Q: What does DFT-r2SCAN give for TlKSiF6 [P312]?
A: The formation energy from the elements is -3.1 eV per atom.

Task: estimate the DFT-r2SCAN result for Mn4CrV3 [P4/mmm] (remark: may be wrong, to judge by measurements).
Answer: Curie point 2870 K

Q: What does r²SCAN+U shifted to the HSE06 gap give for Ni4Cs7F15 [P21/c]?
A: The photon energy at which the direct absorption coefficient reaches 1 μm⁻¹ is 6.38 eV, the calculated energy difference ΔE (absorption onset minus band gap) is 0.17 eV, the photon energy at which the direct absorption coefficient reaches 10 μm⁻¹ is 7.96 eV, the coefficient of direct absorption for 589 nm light is 0.00 per μm and the photovoltaic efficiency limit of a 0.5 μm film from direct optical transitions is 0.0 %.

Q: What does r²SCAN+rVV10 give for La3PtBi [Cmcm]?
A: The magnetic moment is 0.1 Bohr magnetons per atom.